According to DFT (PBE), RuFe₂Ni (P4/mmm, #123) (under 15 GPa) has a N(E) within ~0.2 eV of E_F of 1.141 states/eV per atom, a spin polarization near the Fermi level of -10.17 % and a largest on-site spin moment of 2.202 μ_B.
At the MACE-MPA-0 (machine-learned potential) level, InScO3 (P63/mmc) (-0.75% biaxial strain in the (0001) plane) shows an average volume per atom of 13 Å3/atom.
According to DFT (PBE), PtV₂P₂Br₂ (C2/m, #12) (uniaxial [100] strain of -2%) has a longest V bond length in the first coordination shell of 2.372 angstrom and a mean strain normal to the load axis of 0.796 %.
According to HSE06@PBE, SbYS₃ (R3c, #161) (under 0.5 GPa) has a calculated energy band gap of 1.7 eV.
According to DFT (PBEsol), ordered Na₀.₅Li₀.₅NbO₃ (R3, #146) has a lattice parameter along the a axis of 5.330 angstrom, a lattice parameter c of 13.80 angstrom, a crystal density of 4.574 g/cm³ and an average distance from each atom to its closest neighbor of 1.955 angstrom.
According to DFT (PBEsol), wurtzite magnesium telluride ((0001) biaxial strain, ε = -2.4%) has a min. optical phonon freq. at Γ (imag. as negative) of 33.27 1/cm and a direction-averaged optical dielectric constant of 5.609.
At the DFT-LDA level, In₂MnSnTe₄ (I-42m, #121) ((001) biaxial strain, ε = +1.6%) shows a net spin moment of 0.0 μ_B/atom.
At the DFT (PBE) level, NaAl₂P (P6₂22, #180) shows a crystal density of 2.103 g/cm³, an average distance from each atom to its closest neighbor of 2.627 angstrom, a lattice parameter along the a axis of 5.975 angstrom, a lattice parameter c of 8.269 angstrom and a mean distance d_avg of the 12 nearest atoms from the Na site of 3.312 angstrom.
At the DFT (PBEsol) level, TiTa2NbC4 (R3m) (-2% biaxial strain in the (0001) plane) shows an average volume per atom of 10 Å3/atom.
At the DFT (PBEsol) level, ReMn₅Pt₂ (P4/mmm, #123) shows a N(E) within ~0.2 eV of E_F of 0.813 states/eV per atom, a spin polarization near the Fermi level of -5.63 % and a largest on-site spin moment of 3.004 μ_B.
According to DFT (r2SCAN), YIr₅ (P6/mmm, #191) has a N(E) within ~0.2 eV of E_F of 1.184 states/eV per atom.
According to PET-OMAD-S (machine-learned potential), AuScSe₂ (P3m1, #156) ((11-20) biaxial strain, ε = -1.2%) has an average volume per atom of 25 Å3/atom.
According to PET-OMAD-S (machine-learned potential), HgTlAlTe₄ (I-4, #82) (remark: without LO-TO splitting) has a highest optical phonon frequency at Γ of 313 1/cm.
At the DFT-LDA level, BiSbSe₂Te (R3m, #160) shows a second-order elastic constant C33 of 60.76 GPa, a second-order elastic constant C44 of 39.62 GPa and an isotropic Poisson ratio (VRH) of 0.247.
At the RPBE level, NbWTi2O8 (Pm) (-1.5% biaxial strain in the (001) plane, other dimensions held) shows a N(E) within ~0.4 eV of E_F of 0.404 states/eV per atom.
At the BLYP level, ordered MnSe₀.₅Te₀.₅ (P-6m2, #187) ((11-20) biaxial strain, ε = +1%) shows a largest on-site spin moment of 3.944 μ_B.